Computed values

Calculations on Mg incorporated on the Al sublattice (Mg_{Al}) in cubic In3AlP4 (indium aluminum phosphide) (space group P-43m, cubic) with r²SCAN with HSE06 band edges yield a trap level Et − Ev (0/-) of 0.08 eV and a trap depth Ec − Et (0/-) of 1.92 eV. Calculations on a Ta interstitial defect (Ta_{i}) in monoclinic HfO2 with DD-RSH-CAM yield a trap level Et − Ev (2+/+) of 4.85 eV, a trap depth Ec − Et (2+/+) of 2.02 eV, a trap level Et − Ev (+/0) of 5.42 eV, a trap depth Ec − Et (+/0) of 1.45 eV, a trap level Et − Ev (0/-) of 5.72 eV and a trap depth Ec − Et (0/-) of 1.14 eV. With r²SCAN+rVV10 with HSE06 band edges, we obtain for N incorporated on the Te sublattice (N_{Te}) in monoclinic Rb2TbScTe4 (rubidium terbium scandium telluride) (space group P2/m, monoclinic) (lattice site 2m, reduced coordinates (0.24, 0, 0.7)) (remark: 4f levels left out) a trap level Et − Ev (0/-) of 0.04 eV and a trap depth Ec − Et (0/-) of 1.68 eV. Calculations on a missing F atom (v_{F}) in triclinic Ba(AsF6)2 (space group P1, triclinic) (1a site at (0.89, 0.35, 0.21)) with DD-RSH-CAM yield a trap level Et − Ev (+/0) of 8.09 eV, a trap depth Ec − Et (+/0) of 4.98 eV, a trap level Et − Ev (0/-) of 8.59 eV and a trap depth Ec − Et (0/-) of 4.47 eV. With r²SCAN with HSE06 band edges, we obtain for Zr vacancy in Bi2ZnZrO6 (space group R3) (remark: further charges may be stable) a trap level Et − Ev (+/0) of 1.04 eV, a trap depth Ec − Et (+/0) of 3.22 eV, a trap level Et − Ev (0/4-) of 1.28 eV and a trap depth Ec − Et (0/4-) of 2.98 eV. With HSE06, we obtain for Sr incorporated on the Ag sublattice (Sr_{Ag}) in delafossite AgRhO2 (remark: further charges may be stable) a trap level Et − Ev (+/0) of 2.06 eV and a trap depth Ec − Et (+/0) of 0.04 eV. With HSE06, we obtain for F on O's site in LaSbO4 (space group P21/c) (site 4e at 0.09 0.12 0.33) a trap level Et − Ev (+/-) of 3.65 eV and a trap depth Ec − Et (+/-) of 1.31 eV. Calculations on a missing Ge atom (v_{Ge}) in tetragonal AgCuHgGeS4 (space group I-4, tetragonal) with HSE06 yield a trap level Et − Ev (2+/0) of 0.51 eV, a trap depth Ec − Et (2+/0) of 0.53 eV, a trap level Et − Ev (0/2-) of 1.02 eV and a trap depth Ec − Et (0/2-) of 0.02 eV.